Task: estimate the r²SCAN result for the (010) surface of Rb2Pd3S4 (space group Fddd) (8.0 Å film).
Answer: mean NN distance 2.540 angstrom, height difference between the highest and lowest nuclei in the film 6.723 angstrom and closest atom–atom distance 2.279 angstrom

Q: What does LDA give for Al3Ga4Ba (space group P4/mmm)?
A: The B0 is 62 GPa.

Q: What does GGA-PBEsol give for the (0 0 1) surface of MoNbSi (space group Pnma) (thickness t = 4.0 Å)?
A: The vacuum work function is 4.46 eV.

Task: estimate the BEEF-vdW result for In3Se4 (space group R-3m).
Answer: ΔHf -0.49 eV/atom

Q: What does HSE give for Rh_Sr in distrontium copper trioxide (space group Immm) (substitution level 1/10) (remark: doubtful: the cell isn't fully relaxed)?
A: The substitutional energy is 3.46 eV.

Q: What does GGA-PBEsol give for neutral V_Lu (site 2 of 2) in Lu2CaPo4 (space group P2/m) (supercell of 28 atoms)?
A: The theoretical largest gap near EF is 0.293 eV and the theoretical electronic gap between occupied and empty levels is 0.000 eV.

Q: What does r²SCAN give for Mg substituting for Ca (6-fold site) in Ca4IrO6 (space group R-3c) (1 in 16)?
A: The substitutional energy is 0.72 eV.

Q: What does rev-vdW-DF2 give for Ge6SnTe8 (space group R-3)?
A: The ΔHf is -0.03 eV/atom.

Q: What does GGA-PBEsol give for neutral V_Y (12-fold site) in Zn8Ru3Y3 (space group C2/m) (supercell of 28 atoms)?
A: The density of states within about 0.4 eV of the Fermi energy is 0.631 states/eV per atom.

Q: What does vdW-DF-C09 give for the (110) surface of Sc3Ru2Cu (space group P4/mmm) (6.8 Å film) (remark: doubtful: it includes the strain energy of another functional's geometry)?
A: The surface energy is 2.24 J/m².

Task: estimate the PBEsol+D3 result for the (1 0 0) surface of SnAg2 (space group I4/mmm) (thickness t = 5.5 Å).
Answer: density of states within about 0.2 eV of the Fermi energy 0.287 states/eV per atom

Task: estimate the r²SCAN result for the (0 1 0) surface of TlCNS (space group Pbcm) (thickness t = 10.0 Å).
Answer: surface energy 0.17 J/m²

Q: What does optPBE-vdW give for Co4IrRu2 (space group R3m) (remark: doubtful: it includes the strain energy of another functional's geometry)?
A: The ΔHf is 0.16 eV/atom.

Task: estimate the GGA-PBEsol result for neutral V_I (site 2 of 3) in CuI3 (space group P-1) (supercell of 32 atoms).
Answer: density of states within about 0.4 eV of the Fermi energy 0.550 states/eV per atom

Q: What does GGA-PBEsol give for Ga_Sn in SnAg2MgSe4 (space group I-4) (substitution level 1/4)?
A: The substitutional energy is 0.03 eV.

Task: estimate the HSE result for PdSrF5 (space group C2/c).
Answer: theoretical largest gap near EF 3.003 eV and theoretical electronic gap between occupied and empty levels 0.000 eV

Q: What does r²SCAN give for Cl_S (site 2 of 3) in SnAgLa3S7 (space group P6_3) (substitution level 1/14)?
A: The total magnetization of the cell is 1 Bohr magnetons and the maximum local spin moment is 0.201 Bohr magnetons.

Task: estimate the r²SCAN result for neutral V_Sn (6-fold site) in Sn3P4 (space group R-3m) (Sn-rich environment, 28 atoms per supercell).
Answer: energy of formation 2.38 eV

Task: estimate the PET-OMat-S (machine-learned potential) result for InCuTiMg (space group P4mm).
Answer: lowest zone-center optical phonon frequency (negative if imaginary) 88.29 cm⁻¹

Q: What does HISS give for the (110) surface of V4MoMn5 (space group P4/mmm) (8.1 Å film)?
A: The density of states within about 0.2 eV of the Fermi energy is 0.413 states/eV per atom.

Q: What does r²SCAN give for neutral V_Cd in HgCd2S2Te (space group Imm2) (supercell of 30 atoms)?
A: The theoretical largest gap near EF is 0.822 eV and the theoretical electronic gap between occupied and empty levels is 0.000 eV.

Q: What does r²SCAN+SOC give for Ag substituting for Pt in PtAu2Cu4 (space group I4/mmm) (1 in 4)?
A: The density of states within about 0.4 eV of the Fermi energy is 0.311 states/eV per atom.

Task: estimate the optB88-vdW result for Bi_Ge in Sc2Ge (space group P4/nmm) (substitution level 1/8).
Answer: density of states within about 0.4 eV of the Fermi energy 0.887 states/eV per atom

Q: What does GGA-PBEsol give for a neutral C vacancy in Sc4CNSe2 (space group P2/m) (32-atom cell)?
A: The density of states within about 0.4 eV of the Fermi energy is 0.333 states/eV per atom.